Computed values

| crystal | space group | system | method | remark | result |
|---|---|---|---|---|---|
| SiH3N(CH3)2* → N(CH3)2* + SiH3* on Si-terminated tetragonal WSi2(112) | - | - | rev-vdW-DF2 | - | d_TS(N-Si), breaking bond 2.19 Å; absolute value of the transition-state imaginary frequency, frozen slab 24 1/cm; net Bader charge of the adsorbate at the transition state -0.45 e; ZPE(TS) − ZPE(reactant state) -0.05 eV |
| loss of one O atom from adsorbed CHCO to the Ir(111) surface, leaving CHC* and O* | - | - | rev-vdW-DF2 | - | d_TS(C-O), breaking bond 2.00 Å; absolute value of the transition-state imaginary frequency, frozen slab 404 1/cm; net Bader charge of the adsorbate at the transition state -0.94 e; ZPE(TS) − ZPE(reactant state) -0.07 eV |
| Mo(cyclo[CCHCHCHCH]) adsorbed on Si-terminated tetragonal MoSi2(112) | - | - | rev-vdW-DF2 | - | minimum bond length from adsorbed-species molybdenum to surface silicon 2.51 Å; shortest bond from adsorbate Mo to surface Mo 3.23 Å; minimum bond length from adsorbed-species carbon to surface silicon 1.90 Å; maximum Mo–C bond distance in the adsorbate 2.38 Å; largest C-C bond length inside the adsorbate 1.46 Å |
| clean (0001) facet of Ru | - | reaction HfI4 → HfI3* + I* at a full inhibitor layer of trimethoxy(propyl)silane (bound by Si(nPr)(OMe)3 → SiC6H15O3* + ½ H2; 1.9 per nm²), 1.57 nm² supercell | optB88-vdW//r²SCAN+rVV10 | not checked against measurements; the inhibitors move aside, over an unknown barrier; the top may be a constrained point on the way into the layer | E_TS − E(separated reactants) -0.68 eV; TS energy on the inhibited surface relative to that on the uninhibited surface, each at its best site 3.96 eV |
| Si–Si pair (neutral atoms, isolated) | - | lowest potential curve found, separated-atom asymptote set to zero | scalar-relativistic ωB97M-V | not checked against measurements | interatomic potential energy U(r) at r = 0.4 Å 957.3 eV; interatomic potential energy U(r) at r = 0.45 Å 741.8 eV; interatomic potential energy U(r) at r = 0.5 Å 552.0 eV; interatomic potential energy U(r) at r = 0.6 Å 310.1 eV; interatomic potential energy U(r) at r = 0.7 Å 184.4 eV; interatomic potential energy U(r) at r = 0.8 Å 115.8 eV |
| ordered GeSe0.75S0.25 | P-1 | carbon replacing germanium, ordered-alloy cell, site 2i, Se coordination number 3, mean interatomic distance to these Se atoms 2.55 Å | HSE06 | - | trap level E_t − E_v (+/0) 0.66 eV; trap depth E_c − E_t (+/0) 0.81 eV |
| Sr-doped rocksalt ZnO with 25% of the cation sites substituted | - | unstressed, disorder represented by a single Zn36Sr12O48 quasirandom cell | r²SCAN+rVV10 | - | average AIM (Bader) charge of Zn 1.28 e; average AIM (Bader) charge of Sr 1.54 e; average AIM (Bader) charge of O -1.34 e |
| gas-phase dissociation C2F5Br⁻ → CF2BrCF2⁻ (as loosely held pieces) + F | - | parent molecule: bromopentafluoroethane | ωB97M-V//ωB97X-D3(BJ) | not checked against measurements | energy change on dissociation at 0 K 3.47 eV |
| hydrogenated a-SiC containing 42 atom % H (Si40C44H60 supercell) | - | reaction Si-Si + HCl → Si-Cl + H-Si of one molecule with one Si-Si bond, local geometry of one site picked for a low-lying saddle point: 2.4 Å bond from the attacked Si (bound to 3 C, 1 Si) to the leaving Si (bound to 3 C, 1 Si, angles to the bond 96°, 101° and 118°) | rev-vdW-DF2 on r²SCAN+rVV10 geometries | not checked against measurements; the glass is a bond-switching model | relative energy ΔE of the reactant complex (free gas + empty glass = 0) -0.28 eV |
| gaseous ReHCl4 | - | - | r²SCAN-D4//ωB97X-D3(BJ) | the singlet is spin-contaminated, so the true gap may be twice this; strong spin-orbit coupling is left out | singlet–triplet energy difference (singlet minus triplet) 33.3 kJ mol⁻¹ |
| bond scission of adsorbed SiCl3CH3 that gives CH3* and SiCl3* on the Si-terminated (110) surface of Mo3Si | - | - | rev-vdW-DF2 | not checked against measurements | ΔE of reaction with adsorbates at infinite separation -0.70 eV |
| amorphous InGaZnO4 with a low mass density of 5.24 g cm⁻³ | - | Ga atom (neighbours O at 1.84, 1.86 and 1.96 Å; H at 1.58 Å; nearest metal In at 2.80 Å; 1.58 Å from the defect) at an O vacancy holding two H (charge 0; as two H on metals; the missing O was bonded to 2 In and 1 Ga; nearest metals Ga at 1.8 Å, In at 2.3 Å, In at 2.4 Å, Ga at 3.2 Å and Ga at 3.4 Å) | r²SCAN | not checked against measurements; a learned potential made the glass; with the core hole its sign may differ | initial-state Ga 1s core-level shift (CLS) from the mean Ga binding energy in the defect-free film 0.11 eV; initial-state Ga 1s core-level shift (CLS) from the same atom's binding energy in the pristine structure -0.32 eV |
| wurtzite-type BeO with magnesium substituted on 16.7% of the cation sites | - | zero external stress, random alloy modelled by one Be40Mg8O48 SQS, no domain walls | PBEsol | not checked against measurements | C11 348 GPa; C12 128 GPa; C13 110 GPa; C33 341 GPa; C44 109 GPa |
| gaseous NbH4 | - | name: niobium tetrahydride | r²SCAN-D4//ωB97X-D3(BJ) | not checked against measurements | VIE 8.37 eV; adiabatic ionisation potential (AIP) for forming the rearranged cation 7.77 eV; EA (vertical) 1.59 eV; AEA 1.80 eV; E(neutral) − E(anion) at the anion's equilibrium geometry 1.89 eV |
| TaN | P-6m2 | suspended (0001)-oriented film, 0.43 nm in thickness,, 3 atomic planes, both outermost planes Ta, [11-20] transport at 300 K | PBEsol on rescaled r²SCAN geometries | not checked against measurements; functionals differ widely on its moments | ballistic conductance per unit width 8.24 G₀/nm; specific ballistic conductance G_b/A 1.48 ×10¹⁵ S/m²; (G_bal/A)/(G_bal/A)_bulk 31.9; CRTA conductivity divided by the bulk value at identical τ 25.7 |
| gas-phase reaction AlEt2Cl → AlEtCl + Et | - | - | ωB97M(2)//PBE0-D3(BJ) | not checked against measurements | BDE_298 326.7 kJ mol⁻¹ |
| wurtzite AlN co-doped with Ga (16.7% of cation sites) and Lu (16.7% of cation sites) | - | unstressed, disorder represented by a single Al32Ga8Lu8N48 quasirandom cell | r²SCAN+rVV10 | this method missed its lab check | basal-plane high-frequency permittivity ε_∞,11, 3 ∥ c 4.83; high-frequency relative permittivity ε_∞ along c 4.98 |
| O vacancy with added Cl near the interface of orthorhombic Hf0.5Zr0.5O2(100) on amorphous SiO2 | - | in o-Hf0.5Zr0.5O2, 0.3 Å away from interface 1 | r²SCAN | one site in one model; a metastable level in HSE06; includes a wider rearrangement of the stack; the same calculation in HSE06 missed its lab check | defect charge transition energy (+2/+1) above the valence band edge of orthorhombic Hf0.5Zr0.5O2 0.15 eV; defect charge transition energy (+1/0) above the valence band edge of orthorhombic Hf0.5Zr0.5O2 4.33 eV; defect charge transition energy (0/-1) above the valence band edge of orthorhombic Hf0.5Zr0.5O2 3.09 eV |
| amorphous indium gallium zinc oxide with an atomic ratio of In:Ga:Zn = 5:1:6 | - | Zn atom (bonded to 4 O; 2.27 Å from the defect) at an O vacancy holding two H (charge +2; as one H on metal and a hydroxyl; the missing O was bonded to 1 In and 3 Zn; nearest metals Zn at 1.8 Å, In at 2.0 Å, Zn at 2.4 Å, Zn at 2.4 Å and In at 3.6 Å) | r²SCAN | such values missed their lab check; a learned potential made the glass; includes a lasting rearrangement of the glass; the sign means little, as η is near 1 | C_Q (e²qQ/h) of ⁶⁷Zn 13.8 MHz; asymmetry η_Q of the quadrupole coupling tensor 0.94 |
| slab of AlN(0001) with NH3 on one quarter of the topmost Al atoms and NH2 on all the others | - | etch step *Al + *NH2 + HI(g) → *Al-I + NH3(g) (HI turning NH2 into NH3), 1.00 nm² surface cell | r²SCAN+rVV10 | the polar slab has an unscreened field; the saddle covers only a later part of the step; the saddle may be that of another motion | Δμ_⊥ per cell (initial surface → TS, outward positive) -0.65 e Å |
| ordered Hf0.5Zr0.5O2 | Pc | hydrogen-oxygen pair (H_i–O_i), polar orthorhombic phase, Hf and Zr in alternate (001) planes, charge 0, spin 1/2, about C1 symmetry, nucleus: Hf with 8 O at 2.10 to 2.64 Å, 2.13 Å from the atom with the most spin | DD-PBE0 on HSE06 geometries | this charge is never the stable one | spin-up minus spin-down electron count in the atom's Voronoi cell -0.001 electrons |
| Si-I | - | carbon-hydrogen pair (C_i–H_i), ground-state configuration in each charge state | DD-r²SCAN | - | defect relaxation volume for q = 0 9.5 Å³; lower bound over defect orientations of the formation energy change per unit tensile biaxial strain in the (001) plane, defect charge 0 -164 meV/%; max. slope of formation energy vs. (001) biaxial tensile strain across orientational variants of the defect, charge 0 97 meV/%; strain derivative of the defect formation energy for uniaxial stress along [110] (tensile strain positive), charge state 0, minimum over defect orientations -82 meV/%; strain derivative of the defect formation energy for uniaxial stress along [110] (tensile strain positive), charge state 0, maximum over defect orientations 95 meV/% |
| Co(tmeda) adsorbed on Si-terminated CoSi2(111) precovered with 16.1 Si per nm² | - | 1.12 nm² cell, tmeda: tetramethylethylenediamine | rev-vdW-DF2 | this method missed its lab check on clean surfaces | E_form using solid Co and CH4, NH3 and H2 gases as references 4.40 eV; adsorption energy difference from the bare surface (positive if weaker) 0.66 eV |
| clean β-Si3N4(0001) surface | - | surface Si atom (bonded to 3 N, and to Cl of the adsorbate; 0.4 Å below the adsorbate-free surface's top heavy atom; one of 3 alike) beside intact adsorbed BCl3, coverage = 0.67/nm2 | r²SCAN+rVV10 | the surface is metastable, as it has a lower form; at best metastable, as a reacted form is lower | shortest Si–N bond 1.60 Å; maximum Si–N bond length 1.84 Å; bond length between surface Si and adsorbate Cl 2.37 Å |